Computed values

Formula, Space group, Theory, Result
Mg3Rh2Ga4, C2/m, r2SCAN, 44 component of the elastic stiffness tensor in Voigt notation 62.1 GPa; 55 component of the elastic stiffness tensor in Voigt notation 55.1 GPa; 66 component of the elastic stiffness tensor in Voigt notation 34.1 GPa; 15 component of the elastic stiffness tensor in Voigt notation 11.2 GPa; 25 component of the elastic stiffness tensor in Voigt notation 10.2 GPa; 35 component of the elastic stiffness tensor in Voigt notation -13.8 GPa
GaZnCo2, "P4/mmm, no. 123", r2SCAN + spin-orbit coupling, orbital contribution to the Co magnetic moment with spins oriented along the c axis 0.086 μB; μ_orb of Co (spins ∥ a) 0.051 μB
ScLiK2Br6, "Fm-3m, no. 225", r2SCAN+rVV10, dNN(Sc–Br) 2.62 Å; dNN(Li–Br) 2.65 Å; dNN(K–Br) 3.73 Å
ZnPtIrZr, "I-4m2, no. 119", r2SCAN, ωp 5.51 eV; rms Fermi velocity ⟨v_F²⟩^(1/2) 7.98 ×10⁵ m/s; ρ0 × λ 13.1 ×10⁻¹⁶ Ω m²; minimum plasma frequency 3.47 eV; maximum plasma energy ħω_p 8.19 eV; product of resistivity and electron mean free path along the most favourable axis 6.01 ×10⁻¹⁶ Ω m²
Ca3PtSn3Bi2, P-62m, r2SCAN+rVV10, volume-normalised absorption cross-section of a small spherical particle in water over 400–700 nm 15 μm²/μm³; volume-normalised absorption cross-section of a small spherical particle in water over 700–1350 nm 7.5 μm²/μm³
Ga4RhCoSc2, "Amm2, no. 38", r2SCAN, "Sc 3d orbital occupancy per atom 1.8; scandium 3d band centre (filled states only, Fermi level at zero) -2.03 eV; Co 3d orbital occupancy per atom 7.9; cobalt 3d band centre (filled states only, Fermi level at zero) -1.53 eV; Rh 4d orbital occupancy per atom 8.4; rhodium 4d band centre (filled states only, Fermi level at zero) -2.77 eV"
Co7Hf2, "Fmmm, no. 69", r2SCAN, logarithmic volume derivative of the magnetic moment 0.95; bulk modulus B 178 GPa
ReInSr2N4, "P-1, no. 2", r2SCAN, me* (DOS) 2.3 mₑ; effective conduction band density of states (300 K) 8.8e+19 cm⁻³; ΔE to next CB 0.29 eV; hole effective mass mh* 1.3 mₑ; valence-band density-of-states effective mass 2.1 mₑ; 300 K effective density of valence-band states NV 7.4e+19 cm⁻³
InCdAgCl6, "P-31c, no. 163", r2SCAN+rVV10, atomic volume 24 Å^3/atom
Mg3Sc2, "R-3m, no. 166", r2SCAN, orbital-resolved DOS at EF for Sc 3d (eV⁻¹ per Sc atom) 1.16
strontium magnesium molybdate (Sr2MgMoO6), "C2/m, no. 12", r2SCAN, dNN(Mo–O) 1.91 Å; dNN(Mg–O) 2.06 Å; dNN(Sr–O) 2.55 Å
Ba2P7Cl, P21/m, r2SCAN+rVV10, 11 component of the elastic stiffness tensor in Voigt notation 53.7 GPa; 12 component of the elastic stiffness tensor in Voigt notation 22.0 GPa; 13 component of the elastic stiffness tensor in Voigt notation 26.3 GPa; 22 component of the elastic stiffness tensor in Voigt notation 54.3 GPa; 23 component of the elastic stiffness tensor in Voigt notation 19.4 GPa; 33 component of the elastic stiffness tensor in Voigt notation 62.7 GPa
La6Ge3N2, "I4/mmm, no. 139", r2SCAN, mean La Bader volume 24.0 Å³; mean Ge Bader volume 41.0 Å³; mean N Bader volume 16.5 Å³
Sn2Ni2VY, "Pmn21, no. 31", r2SCAN, calculated energy band gap 0.4 eV
MoZrB3, "Cmcm, no. 63", r2SCAN, real part of the dielectric constant at a wavelength of 633 nm -1.4; Im(ε) at 633 nm 26
Pd4Ni, "R-3m, no. 166", r2SCAN, bulk elastic modulus 183 GPa
KRhHCl6, P1, r2SCAN+rVV10, electron effective mass m* 2.10 mₑ
CoCu2LaRa2O7, "Pmmm, no. 47", r2SCAN+U shifted to the HSE06 gap, "calculated absorption onset relative to the band gap 0.56 eV; E_onset (direct absorption, α = 10/μm) 2.36 eV; optical absorption coefficient for vertical transitions at a wavelength of 589 nm 0.25 per μm; ideal solar cell efficiency for a 0.5 μm thick absorber with direct absorption only 14.8 %"
Ba3Mn2O8, R-3m, HSE06, calculated energy band gap 3.5 eV
InNa3K2Cl6, "C2/m, no. 12", r2SCAN+rVV10, energy spacing of the two uppermost valence bands 1.77 eV
C10H10N2, P21, r2SCAN+rVV10, effective mass mn* for electrons 18° away from [10−1] 12 mₑ; electron effective mass along b 15 mₑ; effective mass mn* for electrons 8° away from [101] 41 mₑ
AgSe2O5, C2/c, HSE06, maximum magnitude of the atomic-sphere moment μ(Ag) 0.46 μB
Pd5Ga, Cmmm, r2SCAN, perceptual lightness L* 84; colour parameter a* 1; color parameter b* 5; chroma (C*ab) 6
Zn6RhY2, "P-3m1, no. 164", r2SCAN, "Y 4d orbital occupancy per atom 2.6; yttrium 4d band centre (filled states only, Fermi level at zero) -2.14 eV; Rh 4d orbital occupancy per atom 8.6; rhodium 4d band centre (filled states only, Fermi level at zero) -2.36 eV; Zn 3d orbital occupancy per atom 10; zinc 3d band centre (filled states only, Fermi level at zero) -7.45 eV"